compound & symmetry & case & theory & remark & result \\
\hline
Mg₂InNbO₆ & R3, #146 & - & PBEsol & - & formation enthalpy -2.49 eV per atom \\
Ti₃Pd₅ & P4/mmm, #123 & +0.8% (110) biaxial strain & PET-MAD-S 1.6 (machine-learned potential) & - & softest optical mode frequency at q = 0 (negative if unstable) 59.41 cm⁻¹ \\
Lu₂SnN & R3̄m, #166 & - & LDA & - & electronic density of states near the Fermi level (within about 0.2 eV) 0.245 states/eV per atom; mean carrier speed at the Fermi energy 6.815 10⁵ m/s \\
YTi₂ & R3̄m, #166 & - & rSCAN & - & electronic density of states near the Fermi level (within about 0.2 eV) 1.311 states/eV per atom; mean carrier speed at the Fermi energy 2.398 10⁵ m/s \\
NbTi2RuN4 & P3m1 & on the lattice of NbMo2RuN4 & SOGGA & - & calculated band gap Eg 0.00 eV \\
Cu₂TeI₆ & R3̄, #148 & - & vdW-DF2 & - & average volume per atom 40.3 Å3/atom \\
Ca₂CoO₃ & P3̄m1, #164 & - & r²SCAN+rVV10 & - & total magnetic moment per atom 0.50 μB per atom \\
MgSnBr₆ & R3̄, #148 & +3% (0001) biaxial strain & HISS+SOC & - & calculated lowest direct band-gap energy E_dir 2.676 eV; E(ε) − E(0) 4.961 meV atom⁻¹; mean in-plane stress σ∥ (positive = tensile) 0.852 GPa \\
Cs₂GeP₂ & Ibam, #72 & (100)-plane biaxial strain: -3.6%, cell clamped out of plane & HSEsol+SOC & without LO-TO splitting & maximum zone-center phonon frequency (no LO-TO splitting) 395 cm⁻¹ \\
Au₂Al₂S₃Se & C2, #5 & - & HSE06 & - & calculated band gap Eg 2.73 eV \\
CuAg₂C₃N₃S₃ & Cm, #8 & - & r2SCAN & without LO-TO splitting & maximum zone-center phonon frequency (no LO-TO splitting) 2203 cm⁻¹ \\
WNbC₂ & R3m, #160 & - & PBEsol+SOC & - & electronic density of states near the Fermi level (within about 0.2 eV) 0.368 states/eV per atom; mean carrier speed at the Fermi energy 4.837 10⁵ m/s \\